First-principles data

Ga2ZnPdLi2 (P-3m1) was studied in r²SCAN, where its E$_{form}$ equals -0.41 eV atom⁻¹. Within r2SCAN, for the best-conducting or the mean polarisation, WI$_{2}$F$_{6}$ (#69) is found to have a threshold energy for interband transitions to give ε″ = 1 (most conductive or averaged polarisation) of 5.96 eV and an energy of the first plasmon for the polarisation of highest conductivity or averaged over polarisations of 4.19 eV.